Calculated properties

formula & space group & functional & maximum spin moment within an atomic sphere [μB] \\
\hline
BiGd$_{3}$O$_{4}$I$_{4}$ & Amm2, orthorhombic & r2SCAN+rVV10 & 6.86 \\